{"formula": "3C-SiC", "sg": "F4̄3m", "case": "substitutional platinum impurity at the silicon site, 3C polytype, charge +1, spin 1/2, about C1 symmetry, nucleus: C with 4 Si at 1.88 to 1.89 Å, 4.76 Å from the atom with the most spin, mean of 2 alike", "xc": "DD-PBE0 on HSE06 geometries", "¹³C Fermi contact term a [MHz]": 16.9, "¹³C anisotropic hyperfine parameter b (A∥ = a + 2b) [MHz]": 2.88, "local spin population from Voronoi analysis [electrons]": 0.027}